Relaxed structures from a DFT study of HfBr4 adsorbed on Hf/N-terminated HfN(100)

They can include metastable forms and reference structures, such as a clean host or a free molecule. Learned potentials proposed many of the starting structures, and made any amorphous part.

A slab (Br4Hf41N40), relaxed in rev-vdW-DF2 with the first 40 atoms held:
85
Lattice="10.1277 0 0 0 10.1277 0 0 0 22.5" pbc="T T F"
N 0.01 0 6
Hf 5.074 0 6
N 3.048 1.013 6
Hf 8.112 1.013 6
Hf 1.023 2.026 6
N 6.087 2.026 6
Hf 4.061 3.038 6
N 9.125 3.038 6
N 2.035 4.051 6
Hf 7.099 4.051 6
Hf 0.01 5.064 6
N 5.074 5.064 6
Hf 3.048 6.077 6
N 8.112 6.077 6
N 1.023 7.089 6
Hf 6.087 7.089 6
N 4.061 8.102 6
Hf 9.125 8.102 6
Hf 2.035 9.115 6
N 7.099 9.115 6
Hf 0.01 0 8.265
N 5.074 0 8.265
Hf 3.048 1.013 8.265
N 8.112 1.013 8.265
N 1.023 2.026 8.265
Hf 6.087 2.026 8.265
N 4.061 3.038 8.265
Hf 9.125 3.038 8.265
Hf 2.035 4.051 8.265
N 7.099 4.051 8.265
N 0.01 5.064 8.265
Hf 5.074 5.064 8.265
N 3.048 6.077 8.265
Hf 8.112 6.077 8.265
Hf 1.023 7.089 8.265
N 6.087 7.089 8.265
Hf 4.061 8.102 8.265
N 9.125 8.102 8.265
N 2.035 9.115 8.265
Hf 7.099 9.115 8.265
Hf 5.062 0.01 10.512
Hf 8.143 1.021 10.518
Hf 4.031 3.031 10.518
Hf 7.112 4.041 10.512
Hf 0.018 5.034 10.518
Hf 3.039 6.064 10.512
Hf 6.087 7.09 10.523
Hf 9.135 8.115 10.512
Hf 2.028 9.146 10.518
N 0.013 0 10.571
N 3.049 1.016 10.571
N 6.087 2.026 10.569
N 9.125 3.036 10.571
N 2.033 4.051 10.571
N 5.073 5.056 10.561
N 8.12 6.076 10.561
N 1.023 7.09 10.569
N 4.054 8.103 10.561
N 7.101 9.123 10.561
Hf 1.023 2.026 10.68
Hf 6.087 2.026 12.7
Hf 5.079 5.075 12.696
Hf 8.102 6.082 12.696
Hf 1.024 7.09 12.7
Hf 4.073 8.098 12.696
Hf 7.095 9.104 12.696
Hf 3.082 0.998 12.836
N 8.082 1.001 12.782
N 4.093 3.051 12.782
Hf 9.093 3.054 12.836
Hf 2.051 4.084 12.836
N 7.069 4.062 12.784
N 10.126 5.096 12.782
N 3.06 6.108 12.784
N 9.115 8.071 12.784
N 2.049 9.084 12.782
N 5.106 10.117 12.784
Hf 10.123 10.095 12.836
N 1.023 2.026 12.891
N 6.087 7.09 12.853
Hf 1.024 2.026 15.031
Br 3.355 0.874 15.579
Br 8.822 3.179 15.58
Br 2.175 4.356 15.58
Br 9.999 9.823 15.579

A slab (Br4Hf41N40), relaxed in rev-vdW-DF2 with the first 40 atoms held:
85
Lattice="10.1277 0 0 0 10.1277 0 0 0 22.5" pbc="T T F"
N 0.01 0 6
Hf 5.074 0 6
N 3.048 1.013 6
Hf 8.112 1.013 6
Hf 1.023 2.026 6
N 6.087 2.026 6
Hf 4.061 3.038 6
N 9.125 3.038 6
N 2.035 4.051 6
Hf 7.099 4.051 6
Hf 0.01 5.064 6
N 5.074 5.064 6
Hf 3.048 6.077 6
N 8.112 6.077 6
N 1.023 7.089 6
Hf 6.087 7.089 6
N 4.061 8.102 6
Hf 9.125 8.102 6
Hf 2.035 9.115 6
N 7.099 9.115 6
Hf 0.01 0 8.265
N 5.074 0 8.265
Hf 3.048 1.013 8.265
N 8.112 1.013 8.265
N 1.023 2.026 8.265
Hf 6.087 2.026 8.265
N 4.061 3.038 8.265
Hf 9.125 3.038 8.265
Hf 2.035 4.051 8.265
N 7.099 4.051 8.265
N 0.01 5.064 8.265
Hf 5.074 5.064 8.265
N 3.048 6.077 8.265
Hf 8.112 6.077 8.265
Hf 1.023 7.089 8.265
N 6.087 7.089 8.265
Hf 4.061 8.102 8.265
N 9.125 8.102 8.265
N 2.035 9.115 8.265
Hf 7.099 9.115 8.265
Hf 8.104 1.006 10.531
Hf 1.03 2.018 10.531
Hf 4.061 3.038 10.535
Hf 7.092 4.059 10.532
Hf 0.018 5.071 10.531
Hf 3.056 6.085 10.521
Hf 6.078 7.097 10.521
N 4.061 8.102 10.496
Hf 9.125 8.102 10.535
Hf 2.045 9.107 10.521
Hf 5.067 10.118 10.521
N 3.049 1.011 10.592
N 6.083 2.028 10.568
N 9.125 3.038 10.567
N 2.039 4.049 10.568
N 5.073 5.065 10.593
N 8.115 6.08 10.569
N 1.024 7.09 10.593
N 7.098 9.114 10.593
N 0.008 10.124 10.568
Hf 6.084 2.033 12.719
Hf 9.125 3.038 12.71
Hf 2.038 4.042 12.719
Hf 8.12 6.08 12.719
Hf 4.062 8.103 12.731
Hf 0.002 10.126 12.719
N 5.086 0.027 12.761
Hf 3.055 0.981 12.823
N 8.107 1.018 12.842
N 1.017 2.019 12.843
N 4.061 3.039 12.835
N 7.105 4.058 12.842
N 0.017 5.059 12.842
Hf 5.067 5.094 12.823
N 3.036 6.049 12.76
Hf 1.055 7.096 12.823
N 6.115 7.078 12.76
N 9.125 8.102 12.834
N 2.008 9.127 12.76
Hf 7.067 9.109 12.822
Hf 4.061 8.101 15.642
Br 3.219 0.53 15.695
Br 4.901 5.547 15.695
Br 1.507 7.263 15.695
Br 6.615 8.941 15.696
